Calculated properties

L21 AlNi2V | LAK (remark: not checked against measurements; the lattice has imaginary phonons at 295 K in one or more functionals) | AFS (sum of spin-up and spin-down): 27.5 Å⁻² | ⟨vF⟩: 2.95 ×10⁵ m/s | g(EF), electronic density of states per atom at the Fermi level: 0.711 states/(eV atom)
CH3C(CH3)O adsorbate on a Si/Ti-terminated (131) slab of C54-type TiSi2 (bulk axes a < b < c) | r2SCAN+rVV10//rev-vdW-DF2 (remark: the same calculation in rev-vdW-DF2 missed its lab check) | adsorption energy (negative values indicate binding): -2.11 eV | formation energy referenced to gas-phase CH4, H2O and H2: 1.13 eV